formula & symmetry & case & functional & remark & result \\
\hline
NaFeSe2O8 & C2/m & H substituting for O (site 3 of 3), 1 in 24 & r²SCAN & - & total spin magnetic moment of the cell 14 Bohr magnetons; maximum atom-resolved spin moment 3.943 Bohr magnetons \\
Zr$_{3}$PtCu$_{2}$Al$_{3}$ intermetallic & P31m, No. 157 & - & HSE06 & - & density of states N(E) averaged over approximately E$_{F}$ ± 0.4 eV 0.403 states/eV per atom \\
LaV$_{6}$Sn$_{6}$ intermetallic & P6/mmm, No. 191 & Ge replacing Sn (site 1 of 3), 1 out of 18 & PBEsol & - & density of states N(E) averaged over approximately E$_{F}$ ± 0.4 eV 0.683 states/eV per atom \\
Rb2PdAgF6 & I4/mmm & - & HSE06 & doubtful: a missing or small moment may come from starting with too little spin, or none & density of states N(E) averaged over approximately E$_{F}$ ± 0.4 eV 0.216 states/eV per atom \\
cesium lanthanum indium bromide CsLaIn$_{2}$Br$_{6}$ & R3, No. 146 & - & PBE0 & - & computed maximum bandgap in the neighbourhood of the Fermi energy 4.198 eV; computed E$_{LUMO}$ − E$_{HOMO}$ 4.198 eV \\
Pt6Ni5Si & C2/m & Fe substituting for Ni (site 3 of 3), 1 in 15 & PET-OMat-S (machine-learned potential) & - & substitution energy -0.33 eV \\
MgYAg$_{6}$ intermetallic & C2/m, No. 12 & Lu replacing Y, 1 out of 4 & HSE06 & - & density of states N(E) averaged over approximately E$_{F}$ ± 0.4 eV 0.322 states/eV per atom \\
cubic perovskite BaNbO$_{3}$ & Pm$\bar{3}$m, No. 221 & As replacing Nb, 1 out of 7 & r2SCAN+D3(BJ)-ATM+SOC & - & density of states N(E) averaged over approximately E$_{F}$ ± 0.4 eV 0.208 states/eV per atom \\
hafnium telluride HfTe$_{4}$ & P4/mcc, No. 124 & (1 1 0) slab, 18.4-Å-thick slab & PET-OMat-S (machine-learned potential) & - & E$_{surf}$ 0.14 J/m² \\
tantalum copper germanide TaCuGe & Pnma, No. 62 & - & HISS & - & density of states N(E) averaged over approximately E$_{F}$ ± 0.4 eV 0.144 states/eV per atom \\
W4MoO12 & I4/mmm & V substituting for W, 1 in 8 & HSE06 & doubtful: the cells may differ in a second way, such as a distortion that only some of them made, so their differences needn't come from the stated change & density of states N(E) averaged over approximately E$_{F}$ ± 0.4 eV 0.123 states/eV per atom; spin polarization near the Fermi level 5.07 %; total spin magnetic moment of the cell 5.897 Bohr magnetons; maximum atom-resolved spin moment 1.562 Bohr magnetons \\
Mn5Co6Si & Immm & - & HSE06 & - & density of states N(E) averaged over approximately E$_{F}$ ± 0.4 eV 0.312 states/eV per atom; spin polarization near the Fermi level -20.88 %; maximum atom-resolved spin moment 3.584 Bohr magnetons \\